Simulation summary

Formula & Case & Method & Maximum Hirshfeld N$_α$ − N$_β$ on one O atom & Hirshfeld spin population on the Cl atom \\
\hline
gaseous MnO3Cl⁻ & doublet, anion of: chlorotrioxomanganese & ωB97X-D3(BJ) & 0.35 & 0.00 \\